First-principles data

Within HSE06 hybrid DFT, the point defect As$_\text{Ti}$ in tetragonal perovskite BaTiO$_{3}$ (each chemical potential set to the energy per atom of the pure element) (remark: the perfect host is probably unstable at 0 K; a hybrid suits this metal reservoir poorly; not checked against measurements) is found to have a formation energy with Fermi level in mid gap of 5.98 eV, a most stable charge with Fermi level in mid gap of 1 e, a formation energy with Fermi level at valence band top (charge +1) of 4.29 eV and a formation energy with Fermi level at valence band top (charge -1) of 9.18 eV.
Within rev-vdW-DF2, the band of the Ge-Si stretch of SiH3 bonded to Ge (mixed with the motion of the slab's own bonds; one mode per cell) at the reacting site before the step SiH3* → SiH* + H2(g) (at two bonded surface atoms (Ge-SiH3 and Ge-H)) on otherwise hydrogen-terminated Si(110) surface (1.3 nm² surface cell) is found to have a mean length of the stretching bonds of 2.406 Å.
A Si atom (in Cl2Si; bonded to 2 Cl, and to 3 Ir of the surface) of reacted SiHCl3 (split into Cl2Si (on Ir), H (on Ir) and Cl (on Ir)) on uncovered (111) face of iridium (adsorbed at a surface density of 0.98 × 10¹⁴ per cm²) was studied in PBEsol ΔSCF on r2SCAN+rVV10 geometries (remark: its lab check passed, but had no case like this; other products may be lower), where its core-level Si 2p3/2 binding energy (from the Fermi level, calibrated to one measured line) equals 100.79 eV.
Within r2SCAN-D4//ωB97X-D3(BJ), the gas-phase DEA reaction SiF$_{2}$I + e⁻ → SiFI⁻ + F (remark: not checked against measurements) is found to have a thermochemical threshold energy at 0 K of 3.58 eV.
Within HSE06 hybrid DFT, a single O vacancy near where noncrystalline Al$_{2}$O$_{3}$ meets the (11$\bar{2}$0) face of ZnO (2.3 Å into the ZnO from interface 1, total charge +1, reaction: H in the O vacancy → the vacancy + H on a nearby anion) (remark: one path at one site in one model; not checked against measurements) is found to have a forward barrier of 1.60 eV.
Within optB88-vdW//rev-vdW-DF2, the reaction 8/3 MoSi2(s) + Mo(CO)6(g) → 3 SiO2(s) + 11/3 MoC(s) + 7/3 SiC(s) (remark: this method missed its lab check, putting depositions too far uphill) is found to have an electronic reaction energy of -17.06 eV, a reaction free energy with each gas at 1 bar (200 °C) of -15.00 eV, a reaction free energy with each gas at 1 bar (300 °C) of -14.56 eV and a reaction free energy with each gas at 1 bar (400 °C) of -14.13 eV.
Within GGA-PBEsol, diffusion of the Ni self-interstitial along the coincidence interface of NiAl(110) with Ru(0001) (8:15 coincidence cell, rotation angle 30°, Ru strained by -0.2% and -2.2%) (remark: the same calculation in r2SCAN missed its lab check; an idealized interface; may depend on the cell's width) is found to have a migration barrier (along [1-10]) of 1.44 eV.
A surface Al atom (bonded to 6 Ni and 4 Al, and to W of the adsorbate; 0.1 Å above the adsorbate-free surface's top heavy atom) beside reacted W(CO)6 (split into C5O5W (on Al and Ni) and CO (on Ni)) on clean (110)-oriented NiAl surface (adsorbed at a surface density of 1.08 × 10¹⁴ per cm²) was studied in r2SCAN on r2SCAN+rVV10 geometries (remark: other products may be lower), where its Bader charge of Al (ground state) equals 1.55 e and its Bader charge of Al (with the core hole, counting its charge) equals -0.07 e.
Dimethylbis(methylcyclopentadienyl)hafnium adsorbed on amorphous HfO$_{2}$ film surface with an areal OH density of 6.7/nm² (surface cell area 1.19 nm²) was studied in transition-state theory on optB88-vdW//r2SCAN+rVV10 (remark: not checked against measurements; crowded by its periodic images; one patch of a glass that a learned potential made), where its Arrhenius activation energy of molecular desorption (250 °C) equals 1.42 eV, its log10 of the rate constant of molecular desorption in s⁻¹ (150 °C) equals 1.1, its log10 of the rate constant of molecular desorption in s⁻¹ (250 °C) equals 4.4, its log10 of the rate constant of molecular desorption in s⁻¹ (350 °C) equals 6.6 and its log10 of the rate constant of molecular desorption in s⁻¹ (450 °C) equals 8.1.
Within DLPNO-CCSD(T)/CBS//B3LYP-D4 plus ωB97M-V/SMD solvation with no outer waters, the aqueous equilibrium [AsO2(OH)2]⁻ + C2H5NO2 + H2O ⇌ [As(C2H4NO2)(OH)5]⁻ (ligand, in any protonation state: glycinate) (remark: not checked against measurements, and ωB97M-V/SMD's mean absolute error on binding constants is 8.1 log units) is found to have a log10 of the equilibrium constant at 25 °C of -14.5.
an O vacancy near the interface of amorphous HfO2 on amorphous InGaZn4O7 (4.0 Å into the amorphous InGaZn4O7 from interface 2, at a site bonded to 1 Ga + 2 Zn) was studied in HISS (remark: one site in one model; shallow levels aren't counted; includes a wider rearrangement of the stack; a lower structure may be missing), where its stable charge with the Fermi level at the VBM of amorphous InGaZn4O7 equals 2 e and its stable charge with the Fermi level at the CBM of amorphous InGaZn4O7 equals 0.00 e.
Within PBEsol + dilute-defect thermodynamics, the point defect Si$_\text{Pd}$ in Pd$_{2}$Si in P$\bar{6}$2m, #189 (crystallographic position 3g, occupied by Pd in the ideal crystal) (remark: not checked against measurements; the crystal distorts easily, so it may depend on the cell; may depend on the cell's size) is found to have an effective formation energy at low temperature (stoichiometric crystal) of 2.10 eV.
the reaction Ru(EtCp)2* → Ru(EtCp)* + (EtCp)* on Ru(0001) precovered with 7.5 O per nm² (supercell area of 1.59 nm²) was studied in RPBE//rev-vdW-DF2 (remark: DFT didn't follow the whole path), where its energy of the transition state relative to the gas-phase reactant equals 2.49 eV.
Within LAK with a full core hole on r2SCAN geometries, an O atom (of a hydroxyl; neighbours Zn at 1.97 Å (which has 4 O), Zn at 2.05 Å (4 O), In at 2.23 Å (6 O); H at 0.988 Å; 0.99 Å from the defect) at interstitial H (charge +1; as a hydroxyl; nearest metals In at 2.3 Å, Zn at 2.4 Å, Zn at 2.4 Å, Ga at 2.7 Å and In at 2.8 Å) in amorphous InGaZnO4 (cooled at 3 K/ps) (remark: such values missed their lab check; a learned potential made the glass; includes a lasting rearrangement of the glass) is found to have a shift of the onset of the O K-edge absorption (relative to the same atom without the defect) of 2.27 eV and a shift of the centroid of the O K-edge absorption (relative to the same atom without the defect) of 0.95 eV.
gaseous CH2FCN (name: fluoroacetonitrile) was studied in r2SCAN-D4//ωB97X-D3(BJ) (remark: this method's mean absolute error is over its lab check's limit), where its vertical ionization energy equals 12.31 eV.
the gas-phase dissociative electron attachment e⁻ + CuCp(OH2) → Cu(OH2) + Cp⁻ was studied in r2SCAN-D4//ωB97X-D3(BJ) (remark: not checked against measurements), where its thermochemical threshold energy at 0 K equals 1.24 eV.
A Zn atom (bonded to 2 O at 1.91 to 1.98 Å and 1 In at 2.76 Å; 1.6 Å from the defect's centre; 3.3 Å into the amorphous InGa3Zn2O8 from the interface) at an O vacancy (charge 0; 2.5 Å into the amorphous InGa3Zn2O8 from the interface) in a stack of amorphous HfO2 on amorphous InGa3Zn2O8 was studied in PBEsol ΔSCF on HSE06 geometries (remark: atoms' shifts narrowly missed their lab check; one small model of the interface), where its core-level Zn 2p binding-energy shift (relative to the mean line inside the amorphous InGa3Zn2O8 without the defect) equals 0.22 eV, its initial-state part of the Zn 2p shift (relative to the mean line inside the amorphous InGa3Zn2O8 without the defect) equals 0.95 eV and its final-state (screening) part of the Zn 2p shift (relative to the mean line inside the amorphous InGa3Zn2O8 without the defect) equals -0.73 eV.
Within r2SCAN+rVV10//rev-vdW-DF2, the reaction CH3NH* → CH3N* + H* on Si-terminated hexagonal MoSi2(10-11) (remark: the same calculation in rev-vdW-DF2 missed its lab check) is found to have an activation barrier from the adsorbed reactant of 1.37 eV.
The band of the symmetric Hf-Cl stretch of Cl bonded to Hf (one mode per cell) at the reacting site after the step Si-H* + HfCl4 → Si-HfCl3* + HCl on hydrogen-covered (100) face of Si$_{0.5}$Ge$_{0.5}$ (2×1 phase, one H bound to each dimer atom) (1.2 nm² surface cell) was studied in r2SCAN+rVV10 (remark: not checked against measurements; this method's intensities are noisy on Si and Ge, and weak ones by twofold or more; one random arrangement of the alloy; the product may have lower forms), where its infrared intensity (per cell, field normal to the surface) equals 9.2 km/mol.
Within rev-vdW-DF2, the reaction Nb(CH3)3Cl2* + H* → Nb(CH3)3Cl* + HCl* on Si-terminated NbSi2(10-12) (remark: a lower path, on which other bonds change too, may exist) is found to have a Nb-Cl distance in the transition state (breaking bond) of 3.69 Å, a Cl-H distance in the transition state (forming bond) of 1.41 Å, a magnitude of the transition state's imaginary frequency (rigid slab) of 73 cm-1, a net Bader charge on the adsorbate in the transition state of -0.92 e and a zero-point correction to the forward barrier of -0.08 eV.
Within r2SCAN + spin-orbit coupling + Boltzmann transport with a constant relaxation time, AgCd in Pm-3m (r2SCAN structure) (remark: the same calculation in r2SCAN missed its lab check on Hall coefficients for a constant mean free path; the lattice has imaginary phonons at 295 K in one or more functionals; the mean Hall coefficient's sign depends on the scattering that is assumed) is found to have an ordinary weak-field Hall coefficient at 295 K (negative if electron-like) of -0.074 ×10⁻¹⁰ m³/C.
The point defect Sn$_\text{In}$ in hexagonal InN (charge state +1, free-carrier scattering neglected, defect concentration 1 × 10²⁰ cm⁻³, directionally averaged) was studied in r2SCAN + T-matrix and Boltzmann transport (remark: this method missed its lab check on dopants that give free carriers; the defect's scattering is probably a little low), where its lattice thermal conductivity at 300 K (with only the defect's force-constant change) equals 95.7 W/(m K).
The point defect Co$_\text{Mg}$ in B1 MgO (neutral defect with 3 unpaired electrons, concentration 1 × 10²⁰ cm⁻³) was studied in r2SCAN + T-matrix and Boltzmann transport (remark: this method missed its lab check; leaves out scattering by the defect's spin or reorientation), where its lattice thermal conductivity at 300 K (with only the defect's mass change) equals 46.5 W/(m K) and its lattice thermal conductivity at 300 K (with only the defect's force-constant change) equals 52.7 W/(m K).
SrTiO$_{3}$ in Pm$\bar{3}$m, #221 (cubic perovskite structure, in tension along [110], other stresses relaxed) was studied in r2SCAN meta-GGA (remark: in r2SCAN the structure is unstable, or nearly so, even before it's strained; run without spin, though a magnetic state lies lower at the highest stress), where its transverse strain (along [001], at 30% tensile strain) equals -4.4 %, its transverse strain (along [001], at 32.5% tensile strain) equals -4.4 %, its transverse strain (along [001], at 35% tensile strain) equals -4.6 %, its transverse strain (along [001], at 37.5% tensile strain) equals -4.5 %, its transverse strain (along [001], at 40% tensile strain) equals -4.6 % and its transverse strain (along [001], at 42.5% tensile strain) equals -4.5 %.
The reaction Si-N + H2 → Si-H + H-N of one molecule with one Si-N bond in hydrogenated amorphous SiCN with 39 atomic percent hydrogen (simulated as Si$_{36}$N$_{22}$C$_{28}$H$_{54}$) (at one 1.77 Å bond picked for a low product, with the attacked Si bonded to 1 H, 1 N and 2 C, and the leaving N to 1 H and 2 Si at angles of 114° and 121° to the bond, at the transition state) was studied in r2SCAN+rVV10 (remark: the glass is a bond-switching model), where its imaginary wavenumber with the rest of the glass held still equals 905 cm-1, its distance from the attacked Si to the leaving N equals 1.94 Å, its distance from the attacked Si to the molecule's attacking H equals 1.90 Å, its distance from the molecule's attacking H to the transferred H equals 1.22 Å and its distance from the leaving N to the transferred H equals 1.16 Å.
[ZrCl(OH)$_{2}$(H$_{2}$O)$_{3}$]⁺(aq) (distorted coordination octahedron, total spin 0) was studied in ωB97M-V/SMD//B3LYP-D4 with no outer waters, where its intrinsic atomic orbital charge on Zr equals 1.65 e, its intrinsic atomic orbital charge on the Cl ligand equals -0.51 e, its mean intrinsic atomic orbital charge per hydroxide ligand equals -0.37 e, its mean intrinsic atomic orbital charge per water ligand equals 0.20 e and its intrinsic atomic orbital charge on the most positive H equals 0.449 e.
An O atom (bonded to 3 In and 1 Zn; 3.79 Å from the defect) at an O vacancy holding one H (charge -1; as H on metal; the missing O was bonded to 2 In, 1 Ga and 1 Zn; nearest metals Zn at 1.8 Å, In at 1.8 Å, Zn at 2.5 Å, In at 2.7 Å and In at 3.5 Å) in non-crystalline In–Ga–Zn oxide with [In]:[Ga]:[Zn] = 4:1:1 was studied in r2SCAN meta-GGA (remark: such values missed their lab check; a learned potential made the glass; it may ionize in a larger cell; metals trap two of the electrons, and in HSE06 such forms are almost never as stable as charge +1; the sign means little, as η is near 1), where its quadrupole coupling C_Q of ¹⁷O equals 2.85 MHz and its field-gradient asymmetry η equals 0.93.
the reaction CH3NCC(CH2)O* → CH3NC* + CH2CO* on Ni-terminated δ-Ni2Si(100) (axes b < a < c) was studied in harmonic transition-state theory on optB88-vdW//rev-vdW-DF2 (remark: the same calculation in rev-vdW-DF2 missed its lab check on barriers), where its log10 of the forward rate constant in s⁻¹ (200 °C) equals 5.5, its log10 of the forward rate constant in s⁻¹ (300 °C) equals 7.2, its log10 of the forward rate constant in s⁻¹ (400 °C) equals 8.4 and its log10 of the backward rate constant in s⁻¹ (300 °C, per site at unit coverages) equals 6.2.
the 180° domain wall on the (11$\bar{2}$0) plane in wurtzite Al$_{0.917}$Ga$_{0.083}$N ({11-20} inversion domain boundary, 240 sites, one random draw of the alloy disorder) was studied in PBEsol on r2SCAN+rVV10 geometries (remark: not checked against measurements), where its wall energy equals 300 mJ/m² and its mean barrier for the wall to move one step, held flat equals 288 mJ/m².
Within DFT-LDA, antipolar Pbca-Hf$_{0.5}$Zr$_{0.5}$O$_{2}$ with 12.5% of the host cations replaced by cerium (fully relaxed, single Hf$_{14}$Zr$_{14}$Ce$_{4}$O$_{64}$ SQS) (remark: not checked against measurements) is found to have a calculated band gap (counting any defect levels) of 2.19 eV.
Within PBE0-D3(BJ)/SMD//B3LYP-D4 with no outer waters, the aqueous conversion of [Cu(N2H4)(H2O)5]²⁺ (octahedral, doublet, ligand bound by 1 amine N) to [Cu(N2H4)(H2O)4]²⁺ (square pyramidal, doublet, ligand bound by 1 amine N) (balanced by liquid water; ligand, in any protonation state: hydrazine) (remark: not checked against measurements) is found to have a standard Gibbs energy change at 25 °C of 0.3 kJ/mol.
Within RPBE-D3//r2SCAN+rVV10, 1,3-dimethylimidazol-2-ylidene adsorbed on amorphous SiO2 with 4.1 F per nm² (coverage 0.69 per nm², intact) (remark: not checked against measurements; one small patch, and a learned potential made the glass; the surface is metastable, as it has a lower form) is found to have an adsorption energy (negative if bound) of -1.33 eV.